Within HSE06+D3(BJ), S substituting for O near the interface of amorphous HfO2 on single-layer MoS2 (distance to interface 2 = 5.5 Å, in a-HfO2, Hf coordination number 3) (remark: one site in one model; its depth differs with its charge) is found to have a total spin magnetisation in charge state +4 of 0.00 μ_B, a shortest bond length of the S atom, to O, charge state +4 of 1.589 Å and an IAO partial charge on S (charge state +4) of 0.95 e.